Simulation summary

surface reaction CH₃CH₂I* → CH₃CHI* + H* over Mo(110) in the presence of 2.3 adsorbed acac groups per nm², 1.75 nm² cell, acac: acetylacetonate by harmonic transition-state theory on optB88-vdW//rev-vdW-DF2 (remark: the same calculation in rev-vdW-DF2 missed its lab check on clean surfaces' barriers; the layer has a lower arrangement that the search missed; any barrier to entering the layer is left out) => base-10 logarithm of the reaction probability per incident gas molecule at 300 °C, if not blocked by the layer -3.6
α-aluminium oxide, Si–Si complex (Si_Al–Si_Al), charge +1, spin 1/2, about C1 symmetry, nucleus: O with 1 Si at 1.70 Å and 2 Al at 1.85 to 1.96 Å, 2.45 Å from the atom with the most spin by HSE06 (remark: this charge is never the stable one) => ¹⁷O principal hyperfine coupling constant (smallest in magnitude) -102 MHz, ¹⁷O HFC principal value Aii (second largest in magnitude) -102 MHz, principal component of A(¹⁷O) with the largest absolute value -132 MHz, core spin-polarisation contribution to A_iso(¹⁷O) 6.13 MHz
HfB2 [P6/mmm], Ag on Hf's site, rich limits set by the pure elements or spontaneous vacancies, ignoring other compounds by optB86b-vdW on r²SCAN geometries (remark: not checked against measurements; may not be converged with the cell's size) => Ag impurity formation energy in the Hf-rich limit, referenced to bulk Ag 5.88 eV, Ag impurity formation energy in the B-rich limit, referenced to bulk Ag 2.76 eV
4H-carborundum, Hg-for-Si substitution, 4H polytype, charge +1, spin 3/2, on the hexagonal site of Si, about C3v symmetry, nucleus: Si with 4 C at 1.88 to 1.89 Å, 3.36 Å from the atom with the most spin, mean of 3 alike by PBEsol on HSE06 geometries (remark: the isotropic part lacks core polarization) => ²⁹Si a_iso 1.39 MHz, b(²⁹Si) (A∥ = a + 2b) -0.09 MHz
non-crystalline SiO₂ with 2.1 O–Si(CH3)3 and 2.1 OH per nm², one impact of a neutral 25 eV Ar atom, along the surface normal, aiming point 0.1 Å from the uppermost Si atom, trajectory missing H 1.8 Å above the top by 1.55 Å and H 1.9 Å above the top by 1.67 Å, 0 K slab, depth d > 0 below the host's highest atom, d < 0 above it by r²SCAN molecular dynamics (remark: the total energy wasn't well conserved; one trajectory, not a mean; a learned potential made the glass) => projectile KE after 1.2 fs 25.00 eV, projectile KE after 7.1 fs 24.86 eV, projectile KE after 13 fs 23.97 eV, projectile KE after 19 fs 21.21 eV, projectile KE after 26.7 fs 13.00 eV, projectile KE after 31.1 fs 5.13 eV
surface reaction SiH₄* → SiH₃* + H* over MnP-structured RhSi(011), Si-terminated, axes b < a < c, with a preadsorbed Cl density of 8.8 per nm², cell cross-section 1.58 nm^2 by rev-vdW-DF2 (remark: this method missed its lab check on clean surfaces' barriers; the saddle is mainly another motion than the bond's breaking; it binds differently on the clean surface) => difference in gas-referenced transition-state energy between the covered and clean surfaces (covered − clean) 0.44 eV
the gas-phase dissociation BMe2Ph⁻ → BMe2 + Ph⁻ by ωB97M-V//ωB97X-D3(BJ) (remark: not checked against measurements; more diffuse functions might bind the anion more) => D(0 K) 3.94 eV
amorphous indium gallium oxide with an atomic In:Ga ratio of 3:1, 18 Ga atoms, melt-quench model no. 5, without defects by r²SCAN (remark: such values missed their lab check; a learned potential made the glass) => mean absolute ⁷¹Ga NQCC (C_Q) over all Ga nuclei 14.5 MHz, average absolute ⁷¹Ga NQCC (C_Q) across the 9 sites bonded to 4 O atoms 16.5 MHz, average absolute ⁷¹Ga NQCC (C_Q) across the 7 sites bonded to 5 O atoms 12.7 MHz
Ru [P63/mmc], C-H pair (interstitial C and interstitial H), 96-site supercell, 2.39 Å apart, sharing 3 host neighbours, C beside 6 Ru, H beside 6 Ru by RPBE on rescaled r²SCAN geometries (remark: not checked against measurements) => binding energy Eb (positive values indicate an attractive interaction) -0.112 eV
hexafluorobutadiene adsorbed on hydroxylated monoclinic HfO2(001), with 7.6 bridging OH per nm², undissociated, 0.95 molecules/nm² by RPBE-D3//r²SCAN+rVV10 (remark: not checked against measurements; at best metastable, as a reacted form is lower in r2SCAN+rVV10) => E_ads (negative for stable adsorption) 0.05 eV
cubic yttrium(III) oxide [Ia3̄], C–vacancy complex (C_O–Va_O), most stable configuration on the diffusion path by HSE06 (remark: a rival form or path lies close; not checked against measurements) => algebraically smallest eigenvalue of Pij, the elastic dipole tensor, in the -2 charge state with EF at the valence-band edge (positive if the crystal expands) 7.1 eV, middle eigenvalue of the elastic dipole tensor, charge state -2, EF at the valence band maximum (positive for lattice expansion) 10.1 eV, highest principal component of the elastic dipole tensor, P_max (charge state -2, Fermi level at the valence band maximum, positive for expansion of the host) 15.3 eV
nitrogen substituting for oxygen near the interface of amorphous Al₂O₃ on amorphous InGaZn₄O₇, 2.3 Å from interface 1 in a-Al₂O₃, coordinated by 4 Al by r²SCAN (remark: one site in one model; the same calculation in HSE06 missed its lab check) => U_eff (q = 0) 0.55 eV
rearranged bare monoclinic ZrO₂(001) after adsorption of 5.6 HBr/nm², removal of one surface atom as H2O(g), 1.07 nm^2 surface supercell by HSE06//r²SCAN+rVV10 (remark: not checked against measurements; a rebuilt layer, which a real surface needn't reach; an upper bound) => removal energy at the easiest site found, with any ligands taken from the surface 1.15 eV
one silicon atom on suspended defect-free monolayer 1H-WSe₂, at the top of the permeation barrier by HSE06-D3(BJ) on r²SCAN+rVV10 geometries (remark: bonds of the sheet break open; new bonds form within the sheet) => calculated electronic bandgap at the Gamma point (periodic sheet, 81 atoms) 1.32 eV
amorphous indium zinc oxide with an atomic In:Zn ratio of 2:1, Zn atom (bonded to 4 O; to 5 O without the defect; 3.87 Å from the defect) at an O vacancy (charge +2; the missing O was bonded to 1 In and 3 Zn; nearest metals Zn at 1.9 Å, Zn at 2.3 Å, Zn at 2.4 Å, In at 2.5 Å and In at 3.3 Å) by r²SCAN (remark: not checked against measurements; a learned potential made the glass; without the cell's charged background, about 0.2 eV higher per unit of positive charge; with the core hole its sign may differ) => initial-state Zn 1s core-level shift (CLS) from the mean Zn binding energy in the defect-free film -0.03 eV, change in the atom's initial-state Zn 1s binding energy on introducing the defect -0.03 eV
amorphous gallium zinc oxide with an atomic Ga:Zn ratio of 2:1, Ga atom (bonded to 4 O; 3.59 Å from the defect) at interstitial H (charge -1; as a hydroxyl; nearest metals Ga at 2.4 Å, Zn at 2.7 Å, Ga at 2.7 Å, Ga at 3.0 Å and Zn at 3.1 Å) by HSE06 on r²SCAN geometries (remark: such values missed their lab check; a learned potential made the glass; metals trap two of the electrons) => ⁷¹Ga C_Q 12.0 MHz
zirconium(IV) silicate [I4₁/amd], Ge-for-Zr substitution by HSE06 (remark: the carriers may be the host's own; a charge may not be stable) => highest thermodynamically stable charge state 2 e
amorphous indium gallium oxide with an atomic In:Ga ratio of 1:2, O atom (bonded to 3 Ga; 3.78 Å from the defect) at interstitial H (charge +1; as a hydroxyl; nearest metals Ga at 2.4 Å, Ga at 2.5 Å, In at 3.0 Å, Ga at 3.2 Å and Ga at 3.3 Å) by r²SCAN (remark: such values missed their lab check; a learned potential made the glass; includes a lasting rearrangement of the glass) => ¹⁷O quadrupolar coupling constant C_Q 4.21 MHz, EFG asymmetry parameter η 0.58
W(110) whose terrace holds 0.9 F atoms per nm², etch step *WOF2 + *F → WOF3(g) (the W is an adatom, and takes F from the terrace), 1.13 nm^2 surface supercell by rev-vdW-DF2//r²SCAN+rVV10 (remark: not checked against measurements; the open-shell product is less sure) => energy change of reaction through to fully separated products 4.43 eV, desorption energy of the volatile product 4.09 eV, desorption energy of the gaseous product relative to its most stable adsorbed state found 4.55 eV
Al(C₂H₅)₃ on Al/Ir-terminated IrAl(110) in the presence of preadsorbed chlorine (6.8 × 10¹⁴ atoms/cm²), cell cross-section 1.02 nm^2 by optB88-vdW//rev-vdW-DF2 (remark: the same calculation in rev-vdW-DF2 missed its lab check on clean surfaces; an adsorbed state may be short-lived; it may split as it lands) => adsorption energy (negative values indicate binding) -1.48 eV
Pca2₁ HfO₂ with 6.25% Sc on cation sites, compensated by vacancies on 1.56% of O sites, Hf₃₀Sc₂O₆₃ SQS (one configuration), (001) film strained biaxially by +1%, collective polarization reversal, o-t-o path by r²SCAN+rVV10 (remark: the tetragonal structure is distorted) => transition-state volume per cation 33.72 Å³, calculated Eg (at the transition state) 4.44 eV
organosilicate glass (SiCOH) with one methyl group to three Si (modelled as Si30C10O55H30), reaction Si-CH3 + H2S → Si-SH + CH4 of one molecule with one Si-CH3 bond, at one 1.84 Å bond picked as typical, with the attacked Si bonded to 3 O and 1 C, and the leaving C to 3 H and 1 Si at angles of 110°, 111° and 111° to the bond, at the transition state by r²SCAN+rVV10 (remark: the glass is a bond-switching model; the saddle has a second imaginary mode) => imaginary normal-mode frequency with the remainder of the glass matrix immobilized 789 1/cm, d(Si–C) between the attacked and leaving atoms 2.26 Å, Si–S_mol distance at the attacked Si 2.61 Å, separation between the incoming molecule's S and the transferred H 1.78 Å, distance between the leaving C and the transferred H 1.28 Å
the reaction RuF5* → RuF4* + F* on Al-terminated RuAl(100) precovered with 5.6 CH3 per nm², 1.07 nm² cell by optB88-vdW//rev-vdW-DF2 (remark: this method puts whole depositions too far uphill; the layer rearranges into a higher form than its reference, and a lower one may exist) => reaction energy for separately adsorbed reactants and products -1.67 eV
Ge–H oxidation reaction between the germanium model cluster Ge(GeH₃)₃-H and H₂SO₅ in water, microsolvated by 3 additional waters, 1 M etchant with its components preassociated, oxidation in a single step by ωB97M-V/SMD//B3LYP-D4 (remark: this method missed its lab check) => E_elec(RC) rel. to isolated reactants -26.1 kJ/mol, electronic energy of the exit-channel complex relative to the separated-reactant asymptote -431.4 kJ/mol
Ge(111):H (1 H per top Ge), etch step (*Ge)GeH2Cl + H2O(g) → *GeH + GeH2Cl(OH)(g) (H2O breaking the last Ge-Ge back bond), supercell cross-section 1.25 nm² by HSE06-D3(BJ)//r²SCAN+rVV10 with a CCSD(T) cluster correction (remark: not checked against measurements) => adsorption energy E_ads before reaction (negative = exothermic) -0.20 eV, ΔE_rxn with reactants and products at infinite separation 0.51 eV, E(adsorbed products) − E(separated reactants) 0.25 eV, desorption energy E_des of the volatile product 0.26 eV
the aqueous reaction H3PO4 + Ge(OH)3(NHGeF3) → P(O)(OH)2(OGeF3) + Ge(OH)3(NH2), undissociated molecules at 1 mol/L in pure water, no explicit solvent by PBE0-D3(BJ)/SMD//B3LYP-D4 (remark: checked against only a few measurements) => reaction Gibbs energy ΔrG at 25 °C 21.2 kJ/mol
zinc-blende InP [F-43m], In on P's site, charge +2, spin 1, about C3v symmetry, nucleus: P with 4 In at 2.54 to 2.55 Å, 8.39 Å from the atom with the most spin, mean of 6 alike by DD-PBE0 on HSE06 geometries (remark: the ground state is unsure; the isotropic part lacks core polarization) => isotropic hfcc a(³¹P) 9.77 MHz, anisotropic part of the ³¹P hyperfine tensor, (A∥ − a_iso)/2 2.56 MHz
unpassivated InAs(110) surface, etch step *InF2 + F2(g) → *InF2-F + F (on 1 As and 1 In) (F2 splitting its F-F bond; once the site has reacted with 2 F2), 1.57 nm^2 surface supercell by r²SCAN+rVV10 => zero-point correction to the adsorption energy before reaction 0.02 eV, change in zero-point energy from the separated reactants to the product 0.04 eV
dangling bond on a germanium atom with two Ge and one O nearest neighbors, in the vicinity of the GeO₂/Ge(001) interface, 0.9 Å into the Ge from interface 1, total charge 0, reaction: Ge• + NH3 → Ge-NH2 + H by HISS + transition-state theory with a kT/h prefactor (remark: one path at one site in one model; the dangling bond's spin starts on another atom; the bonds that change differ from those named; the released atom ends up bonded, not free; not checked against measurements) => log₁₀ of the forward reaction rate (s⁻¹) including zero-point energy at 125 °C -8.6, log₁₀ of the forward reaction rate (s⁻¹) including zero-point energy at 400 °C 0.4, decadic logarithm of the ZPVE-corrected rate constant of the reverse reaction in s⁻¹ at 125 °C 8.0, decadic logarithm of the ZPVE-corrected rate constant of the reverse reaction in s⁻¹ at 400 °C 10.3
a free-standing (100) film of 8 cation layers cut from non-polar orthorhombic (Pbcn) Hf0.5Zr0.5O2, indexed on a 4.9 × 5.7 × 5.2 Å cell, Hf and Zr in alternate planes, bare by PBEsol on r²SCAN+rVV10 geometries (remark: not checked against measurements; it may have no barrier to the lower form; only metastable) => surface energy σ (mean of both faces) 1.86 J/m2, energy above the bulk monoclinic (P21/c) polymorph 576.1 meV per cation, magnitude of the vacuum potential step across the slab 0.00 eV
an extra Mo atom in densified amorphous SiO2, charge +1, mean over cells by r²SCAN+rVV10 on r²SCAN geometries (remark: not checked against measurements; the glass is a bond-switching model; an electronic state is unsure) => barrier for 10 Å migration out of its deepest site 1.34 eV
tungsten monocarbide [P6̄m2], WC-type, (101̄1)[1̄21̄0] shear, other stress components relaxed by r²SCAN => deformation energy (1.4% strain in shear) 1.7 meV per atom, deformation energy (3.5% strain in shear) 10.9 meV per atom, deformation energy (7% strain in shear) 43.1 meV per atom, deformation energy (10.5% strain in shear) 94.7 meV per atom, deformation energy (14% strain in shear) 163.3 meV per atom, deformation energy (17.5% strain in shear) 243.5 meV per atom